Calculated properties

Formula & Space group & Case & Method & Remark & Result \\
\hline
gadolinium-doped HfO2, monoclinic P21/c polymorph, 6.25% cation-site substitution, 1.56% of O sites vacant as compensation & - & in-plane lattice fixed to the polar phase's (001) plane at -1% biaxial strain, most stable orientation of this phase, one Hf30Gd2O63 special quasirandom structure & DFT-LDA & not checked against measurements & energy relative to the polar o-phase (Pca2_1) film -20.4 meV per formula unit \\
amorphous In2O3 & - & O atom (bonded to 4 In at 2.10 to 2.30 Å), defect-free, quenched sample 6 & r2SCAN with semicore states & such values missed their lab check; a learned potential made the glass & oxygen-17 quadrupolar coupling C_Q 2.48 MHz \\
amorphous ternary oxide containing gallium and zinc in a mole ratio of 2 to 1 & - & Ga atom (neighbours O at 1.83, 1.83, 1.85 and 1.89 Å; nearest metal Ga at 2.85 Å; 3.35 Å from the defect) at interstitial H (charge +1; as a hydroxyl; nearest metals Zn at 2.4 Å, Ga at 2.5 Å, Ga at 2.8 Å, Ga at 2.8 Å and Ga at 2.9 Å) & LAK ΔSCF on r2SCAN geometries & not checked against measurements; a learned potential made the glass; includes a lasting rearrangement of the glass; without the cell's charged background, about 0.2 eV higher per unit of positive charge & Ga 2p XPS binding energy shift vs. the mean over Ga atoms in the defect-free film 0.30 eV \\
subsurface hydrogen occupying an interstitial position in Ru(10-10) & - & least strongly bound atom of the H adlayer (10.1 nm⁻², 7 per cell), lowest-energy site at a depth of up to 2.15 Å, other adatoms remaining on the surface & BEEF-vdW on rescaled rev-vdW-DF2 geometries & the same calculation in rev-vdW-DF2 missed its lab check on pure metals & energy relative to adsorbed H 0.82 eV \\
Nb4N3 & I4/mmm & H migration by the interstitial mechanism, no tunneling, in the fastest direction, within the (001) plane, under 1 bar of H2, as if the solution stayed dilute and no compound formed & r2SCAN+rVV10 + harmonic transition-state theory on rescaled r2SCAN geometries and vibrations & not checked against measurements; a lower path may have been missed; beyond the dilute limit, so only a formal value & common logarithm of the permeability coefficient in atoms per metre per second at 100 °C -20.0; common logarithm of the permeability coefficient in atoms per metre per second at 400 °C -2.2; common logarithm of the permeability coefficient in atoms per metre per second at 800 °C 6.1 \\
ZnO & - & In on the Zn site next to an O-site vacancy (In(Zn)–V(O)), total magnetization (μB): 0 for q = +3, 1 for q = +2, metastable minimum for q = +2 & r2SCAN + one-dimensional multiphonon theory with HSE06 coupling & one charge is never the lowest (negative U); the pair isn't bound at some charges; one vibration describes it poorly; one charge would lose its carrier to a band; from an extrapolated curve; near or past the s-wave limit, so it only shows fast capture; such values missed their lab check badly, and real capture can be far faster & direct multiphonon electron capture cross-section at 300 K, charge state +3 1.9e-11 cm² \\
m-phase Hf0.5Zr0.5O2 (P21/c) containing germanium at 6.25% and cerium at 6.25% of all cations & - & zero stress, one Hf14Zr14Ge2Ce2O64 special quasirandom structure (SQS) & r2SCAN+rVV10 & not checked against measurements & smallest of the three pseudocubic lattice parameters 5.132 Å; intermediate pseudocubic lattice parameter 5.132 Å; largest pseudocubic lattice parameter 5.377 Å \\
substrate-free Hf0.5Zr0.5O2 film with a thickness of 6 cation layers, cut parallel to the (010) plane of the polar Pca21 crystal & - & polar axis c, Hf and Zr in alternate planes, 2×1 cell, bare, doped with 1 La for Hf and 1 interstitial H per 53 Å² cell, dopants in the outermost cation layer & one-shot HSE06 on r2SCAN+rVV10 orbitals and geometries & the same calculation in r2SCAN+rVV10 missed its lab check; the doped film is only metastable with the dopants in the middle; includes a lasting rearrangement of the host with the dopants in the middle & segregation energy E_seg relative to the centre of the film (negative if favourable) -1.787 eV per La \\
GeTe & R3m & polar rhombohedral structure, in hydrostatic tension & DFT (PBEsol) & - & hydrostatic stress σ_h (tension positive) at 0.8% average linear strain 0.94 GPa; hydrostatic stress σ_h (tension positive) at 2% average linear strain 2.07 GPa; hydrostatic stress σ_h (tension positive) at 4% average linear strain 3.34 GPa; hydrostatic stress σ_h (tension positive) at 5% average linear strain 3.71 GPa; hydrostatic stress σ_h (tension positive) at 6% average linear strain 3.90 GPa; hydrostatic stress σ_h (tension positive) at 6.7% average linear strain 3.98 GPa \\
RuSi & Pm-3m & in uniaxial strain normal to (111), lateral lattice held & r2SCAN meta-GGA & - & smallest Christoffel matrix eigenvalue ρv² over all directions at 6% tensile strain 59.5 GPa \\
Al3Hf & #139 & free-standing [110] NW (diameter 0.56 nm), Al3Ti-type (D022), 8 atoms per axial period, composition Al6Hf2 & PBEsol on rescaled r2SCAN geometries & this method missed its lab check on elements' work functions; partly reconstructed from the ideal cut & electron work function 3.71 eV \\
(0001)-oriented β-Si3N4 with a mixed surface termination of F (6.0 per nm²) and NH (6.0 per nm²) & - & etch step (*N)2(*NH)SiF + Cl(g) → (*N)2SiClF + *NH• (Cl• breaking the Si-N back bond (to *NH), from the Si side), 1.50 nm² surface cell & RPBE//r2SCAN+rVV10 & r2SCAN+rVV10 missed its lab check on barriers; a higher saddle may lie on the way; a lower path may exist; any barrier to the etchant's arrival is left out; other bonds change too; semilocal DFT tends to lower or remove radicals' barriers; the saddle covers only a later part of the step; the saddle covers only part of the step; the saddle may be that of another motion & E_a,rev 0.27 eV \\
HfO2 in the polar orthorhombic Pca2_1 structure with S substituted on 3.12% of the anion sites & - & zero stress, Hf32O62S2 supercell, single domain, axis 1 ∥ long axis, axis 3 ∥ P (fluorite reference) & r2SCAN+rVV10 & not checked against measurements & piezoelectric coefficient e33 -1.53 C/m²; piezoelectric coefficient e31 -1.38 C/m²; piezoelectric coefficient e32 -1.49 C/m²; piezoelectric coefficient e15 -0.20 C/m²; piezoelectric coefficient e24 0.66 C/m² \\
Si32C16O48H32 model of organosilicate glass (SiCOH) in which one bridge in four is CH2 & - & reaction Si-C + CH3OH → Si-OCH3 + H-C of one molecule with one Si-C bond, single site chosen for a low-energy transition state: bond length 1.86 Å, Si under attack with 3 O and 1 C neighbors, departing C with 2 H and 2 Si neighbors and angles to the bond of 108°, 111° and 114° & r2SCAN+rVV10 & this method missed its lab check on reaction energies; the glass is a bond-switching model & energy change on reaction, starting from the free gas and the gas-free glass (negative when favoured) -0.86 eV \\
amorphous Ga-Zn oxide (Ga:Zn = 1:1) & - & Ga atom (bonded to 4 O at 1.79 to 1.88 Å), defect-free, quenched sample 5 & r2SCAN with semicore states & such values missed their lab check; a learned potential made the glass & C_Q(⁷¹Ga) -21.1 MHz \\
wurtzite Al0.67Sc0.33N(0001) thin-film capacitor with its top and bottom Mo(110) electrodes shorted together & - & 8 cation planes thick, ordered alloy with zigzag chains of the rarer cation, bcc Mo strained to fit the film, abrupt single-domain model, with 1 N removed and 1 O added for each outermost cation at its top interface & RPBE on r2SCAN+rVV10 geometries & not checked against measurements; such voltages were far off in lab checks, mostly with the wrong sign & built-in voltage V_bi (top minus bottom electron barrier, D = 0) -0.19 V \\
ordered Mg0.5Zn0.5O & #26 & Ni on the Mg site (Ni(Mg)), ordered alloy & DD-RSH-CAM & this charge state isn't settled & d_min(Ni–O), q = 0 1.98 Å; Δr(Ni) from the lattice site, q = 0 0.04 Å \\
amorphous ternary oxide containing indium and zinc in a mole ratio of 1 to 2 & - & In atom (bonded to 5 O; 3.25 Å from the defect) at an O vacancy holding two H (charge +2; as one H on metal and a hydroxyl; the missing O was bonded to 1 In and 3 Zn; nearest metals Zn at 1.7 Å, In at 1.9 Å, Zn at 2.2 Å, Zn at 2.7 Å and In at 3.3 Å) & r2SCAN meta-GGA & not checked against measurements; a learned potential made the glass; without the cell's charged background, about 0.2 eV higher per unit of positive charge; with the core hole its sign may differ & initial-state indium 1s core-electron binding energy minus its mean value in the film without defects 0.37 eV; In 1s binding energy shift without final-state effects, relative to the same atom in the absence of the defect 0.23 eV \\
polar orthorhombic (Pca21) ZrO2 with V on 12.5% of the cation sites and N on 6.25% of the anion sites & - & stress-free, one quasi-random Zr28V4O60N4 cell, uniform polarization reversal with the polar and spacer layers swapping roles & r2SCAN+rVV10 & this method missed its lab check; the polar phase is strongly distorted; a more distorted form of the stress-free polar phase is lower; real films switch at far lower fields & intrinsic coercive field from max. dE/dP along the path, forward switching 6.7 MV/cm; intrinsic coercive field from the maximum slope of the switching path, backward 0.7 MV/cm \\
(La, V):ZrO2, antipolar orthorhombic Pbca, La/(all cations) = 9.38%, V/(all cations) = 9.38% & - & zero stress, one Zr26La3V3O64 special quasirandom structure (SQS) & r2SCAN meta-GGA & not checked against measurements & smallest of the three pseudocubic lattice parameters 5.087 Å; intermediate pseudocubic lattice parameter 5.141 Å; largest pseudocubic lattice parameter 5.316 Å \\
first transition state in the aqueous cleavage of the Si-N bond of Si(NH2)2(OH)-N(SiH3)2 (a cluster model of silicon nitride) by HO2⁻ (keeping its O-O bond) & - & 3 further explicit waters, etchant at 1 mol/L, associative path; at this point: Si-O forms & B3LYP-D4/C-PCM & - & silicon–nitrogen separation along the bond to the leaving group 1.740 Å; magnitude of the imaginary frequency ν‡ 106 cm⁻¹; forming Si–O bond distance 2.638 Å; angle between the incoming and leaving groups at the reaction center 87 degrees \\
BAs:Sn (F-43m, N_Sn = 5.7×10²⁰ cm⁻³, 1.56% of B sites) & - & periodically repeated neutral dopants, lattice constants fixed at the undoped r2SCAN values, no SOC & LAK on r2SCAN geometries & the same calculation in HSE06 missed its lab check & Fermi level position above the VBM 1.807 eV; electron Drude effective mass 0.340 m_0; unscreened plasma frequency 1.52 eV \\
oxidative addition reaction IrCl(CO)3 + CH3CH2I → Ir(C2H5)ClI(CO)3 in the gas phase & - & - & transition-state theory with Eckart tunneling on r2SCAN-D4//ωB97X-D3(BJ) & the same calculation in ωB97M-V missed its lab check on rates; may be far slower at low pressure; backside and radical paths weren't searched & log10(k_∞/cm³ molecule⁻¹ s⁻¹) at 100 °C -32.5; log10(k_∞/cm³ molecule⁻¹ s⁻¹) at 200 °C -28.8; log10(k_∞/cm³ molecule⁻¹ s⁻¹) at 300 °C -26.4; log10(k_∞/cm³ molecule⁻¹ s⁻¹) at 400 °C -24.7 \\
hydroxylated α-Al2O3(0001), with 15.3 bridging OH per nm² & - & band of the O-H stretch of OH bonded to two Al (one mode per cell) at the reacting site after the step O-H* + RuCp2 → O-Ru(C5H5)* + CpH, 1.4 nm² cell & rev-vdW-DF2 & the product may have lower forms & mean internuclear distance r of the bonds taking part in the stretch 0.972 Å \\
bare Cu2O(111) & - & ordered monolayer of the carboxylic acid C7HF5O2 (R-COOH → RCOO* + H*, R = pentafluorophenyl, H* on a surface anion), 2.15 molecules per nm², 2 per cell & r2SCAN+rVV10 on rev-vdW-DF2 geometries & not checked against measurements; a non-stoichiometric surface may be more stable; protons moved, so the layer isn't quite the equation's product; includes a rearrangement of the surface & grafting energy per molecule from the vapour onto the ungrafted surface (favourable when negative) -2.07 eV \\
4H-SiC & - & B on the C site next to Mg on the Si site (B(C)–Mg(Si)), 4H polytype, charge 0, spin 1/2, on the hexagonal site of Si and the quasi-cubic site of C, about C1 symmetry, nucleus: Si with 4 C at 1.86 to 1.88 Å, 1.86 Å from the atom with the most spin & DD-PBE0 on HSE06 geometries & this charge is never the stable one; the isotropic part lacks core polarization & ²⁹Si a_iso 20.7 MHz; A_dip(²⁹Si) (A∥ = A_iso + 2A_dip) 0.42 MHz \\
decomposition of Al(Me-amd)(C2H5)2* to Al(C2H5)2* + Me-amd* on the Al-terminated (100) face of NiAl & - & Me-amd: N,N'-dimethylacetamidinate & optB88-vdW//rev-vdW-DF2 & this method puts whole depositions too far uphill; a bond is so stretched that an adsorbate may be little more than its pieces & reaction energy at infinite separation of the adsorbed species 0.09 eV \\
α-quartz SiO2(0001) surface with 9.7 F atoms/nm² & - & etch step (*O)2SiF2 + H(g) → (*O)SiHF2 + *O• (H• breaking the Si-O back bond, from the Si side), 1.44 nm² surface cell & HSE06-D3(BJ)//r2SCAN+rVV10 with a ωB97M-V cluster correction & not checked against measurements & adsorption energy E_ads before reaction (negative = exothermic) 0.02 eV; energy of the product state with respect to the non-interacting reactants 1.94 eV \\
pristine GaN (10-10) facet & - & C atom (in C5HF6O2; bonded to O and 2 C, and to N of the surface) of reacted hexafluoroacetylacetone (enol) (split into C5HF6O2 (on Ga and N) and H (on N)), surface coverage 1.01 nm⁻² & r2SCAN ΔSCF on r2SCAN+rVV10 geometries & not checked against measurements; other products may be lower & C 1s core-electron binding energy (CEBE) shift relative to C attached to O and 2 C in hexafluoroacetylacetone vapor, with heavy neighbors 1.23, 1.43 and 1.54 Å away -1.87 eV; initial-state part of the C 1s shift (relative to C bonded to O and 2 C in gaseous Hhfac, 1.23, 1.43 and 1.54 Å from its heavy neighbours) -0.24 eV; final-state (screening) part of the C 1s shift (relative to C bonded to O and 2 C in gaseous Hhfac, 1.23, 1.43 and 1.54 Å from its heavy neighbours) -1.63 eV \\
gaseous GaMe2(CH2SiMe3) & - & name: dimethyl(trimethylsilylmethyl)gallium & binary-encounter-Bethe (BEB) theory on G0W0 levels//ωB97X-D3(BJ) & this method missed its lab check & σ_max (total electron-impact ionization) 26.2 Å² \\
gaseous HfF(OH)2 & - & name: fluorodihydroxohafnium & binary-encounter-Bethe (BEB) theory on G0W0 levels//ωB97X-D3(BJ) & not checked against measurements & total electron-impact ionization cross section at 8 eV 0.195 Å²; total electron-impact ionization cross section at 10 eV 0.572 Å²; total electron-impact ionization cross section at 12 eV 0.881 Å²; total electron-impact ionization cross section at 15 eV 1.86 Å²; total electron-impact ionization cross section at 20 eV 3.84 Å²; total electron-impact ionization cross section at 30 eV 6.57 Å² \\
non-crystalline In–Ga–Zn oxide with [In]:[Ga]:[Zn] = 1:1:4 & - & Ga atom (bonded to 4 O; 3.85 Å from the defect) at an O vacancy with one H 3.0 Å away (charge -1; as H on metal; the missing O was bonded to 1 In and 2 Zn; the metals nearest to the vacant site are In at 1.5 Å, Zn at 1.7 Å, Zn at 2.6 Å, Ga at 3.1 Å and Zn at 3.1 Å) & r2SCAN meta-GGA & not checked against measurements; a learned potential made the glass; metals trap two of the electrons, and in HSE06 such forms are almost never as stable as charge +1; without the cell's charged background, about 0.2 eV higher per unit of positive charge; with the core hole its sign may differ & initial-state gallium 1s core-electron binding energy minus its mean value in the film without defects -0.49 eV; Ga 1s binding energy shift without final-state effects, relative to the same atom in the absence of the defect 0.04 eV \\